GaCu₃BaS₄ [P3₂21, trigonal]
functional: r2SCAN
electrons per atom (filled shells, Ba 5p): 6.0
band centre from the valence band top (filled shells, Ba 5p): -12.91 eV
electrons per atom (filled shells, Cu 3d): 9.8
band centre from the valence band top (filled shells, Cu 3d): -1.90 eV
electrons per atom (filled shells, Ga 4s): 1.0
band centre from the valence band top (filled shells, Ga 4s): -8.49 eV

La2WO4(TeO3)2 [C2/c]
functional: HSE06
calculated least direct gap: 4.87 eV
calculated band gap with spin-orbit coupling: 4.79 eV
calculated least direct gap with spin-orbit coupling: 4.83 eV

Ga₂AuPd₈ [Immm, orthorhombic]
functional: r2SCAN
nearest neighbours (Pd–Ga): 2.55 Å
nearest neighbours (Pd–Pd): 2.70 Å
nearest neighbours (Pd–Au): 2.74 Å

GaZn₂Cu₃ [Cmmm, orthorhombic]
functional: r2SCAN
wavelength (dip in reflectance): 570 nm
reflectance (dip in reflectance): 56 %

Zn₄RhZr [F-43m, cubic]
functional: r2SCAN
colour CIELAB (L*): 78
colour CIELAB (a*): 3
colour CIELAB (b*): 2
colour CIELAB (C*): 3

Sc₆GeAs₂Se₃ [C2/m, monoclinic]
functional: r2SCAN
remark: metallic, and in good metals electrons carry most of the heat
bulk over shear modulus: 1.48
longitudinal sound speed: 5.78 km/s
transverse sound speed: 3.45 km/s
mean sound speed: 3.82 km/s
Debye temperature: 414 K
minimum lattice thermal conductivity: 0.94 W/(m K)

CrO₅As [P2₁/c, monoclinic]
functional: r²SCAN+U+rVV10
elastic constant (C46): -3.6 GPa

Pd₈CaBaB₂ [P6/mmm, hexagonal]
functional: r2SCAN
bulk modulus: 123 GPa

Ra3Bi2MgO9 [P-3m1]
functional: HSE06
calculated band gap: 0.47 eV

GdCsTe₂ [R-3m, rhombohedral]
functional: r²SCAN+rVV10
electron mass (in the ab plane): 0.50 m_e
electron mass (along c): 0.70 m_e

La4AlSnO [Cmcm]
functional: r2SCAN
volume: 29.5 Å³ per atom

RhSc₂Si₂ [C2/m, monoclinic]
functional: r2SCAN
shear modulus: 77.3 GPa
Young's modulus: 193 GPa
Poisson ratio: 0.25
density: 4.86 g/cm³
hydrostatic bulk modulus: 129 GPa
universal anisotropy index: 0.09